Simulation summary

Within HSE06@PBE, a sheet of Ga2SeS (R3m) (3 layers) is found to have a calculated smallest direct gap of 2.131 eV.

Within PBEsol, HfZr₇N₈ (C2/m) is found to have a calculated energy gap of 0.00 eV.

Within rev-vdW-DF2, a substitutional Cd impurity at the In site (next to 1 Al and 3 Te) in InAlSeTe (P3m1) (substitution level 1/8) (remark: doubtful: the moment doesn't fit the electron count, so bands are partly filled on this k-mesh) is found to have a net spin magnetisation per cell of 0.556 μB and a largest on-site spin moment of 0.094 μB.

Within PBE, a neutral Mg vacancy in Mg2SiO4 (Fd-3m) (56-atom cell) is found to have a net spin magnetisation per cell of 2 μB and a largest on-site spin moment of 0.174 μB.

MgCd₃Zn₄O₈ (P3m1) was studied in PBE, where its electron effective mass m* equals 0.11 m_e.

A 2D slab of PbSiCSn (Pmm2) (1-layer slab) was studied in vdW-DF-cx (remark: doubtful: it includes the strain energy of another functional's geometry), where its E_form equals 0.49 eV atom⁻¹.

Within r2SCAN, a (1 0 0)-oriented LaPd₂Ge₂ surface (I4/mmm) (8.7 Å slab) is found to have a density of states N(E) averaged over approximately E_F ± 0.2 eV of 0.582 states/eV per atom.

The (100) surface of Ga3As2Sb (I-4m2) (4.2 Å film) was studied in PBE, where its calculated energy gap equals 0.97 eV.

Within PBE, a substitutional Cu impurity at the Mn site (next to 1 Mg, 1 Mn and 6 Te) in MgMn₂Te₃ (P3̄m1) (substitution level 1/12) is found to have a lattice parameter along the a axis of 4.158 angstrom, a c lattice constant of 19.83 angstrom, a ⟨d⟩ from the doped site to its 8 NNs of 2.960 angstrom and a lattice volume change on a per-atom basis of -0.935 %.

MgCdZnO₃ (Cm) was studied in PBEsol (remark: doubtful), where its average ε_∞ equals 5.029 and its mean long-wavelength refractive index equals 2.243.

a (1 1 0)-oriented cubic CdTe surface (F4̄3m) (13.9 Å slab) was studied in r²SCAN+D4, where its calculated smallest direct gap equals 1.732 eV. Experiment gives bulk CdTe (zinc blende, F-43m) a band gap of 1.47 eV (298 K).

Within SevenNet-0 (machine-learned potential), monoclinic GaAlO3 (C2/m) is found to have a volume of 10.2 A^3/atom.

a (0 1 0)-oriented Sr₂Ge surface (Pnma) (5.1 Å slab) was studied in PBEsol, where its work function equals 2.17 eV.

Within LDA, a neutral Zn vacancy defect (site 3 of 3) in 6H-ZnS (P6₃mc) (supercell size: 36 atoms) is found to have a calculated largest energy gap near the Fermi level of 1.925 eV and a calculated HOMO-LUMO energy gap ΔE_HL of 0.000 eV. In the lab, undoped ZnS (6H, P63mc) shows a band gap of 3.84 eV.

The (111) surface of cubic Ag2O (Pn-3m) (10.9 Å film) was studied in PET-MAD-S 1.6+D3(BJ) (machine-learned potential), where its specific surface energy equals 0.83 J/m2.

a (112̄0)-oriented Al₂PSb surface (P3m1) (12.3 Å slab) was studied in PBEsol, where its specific surface energy equals 0.51 J/m2.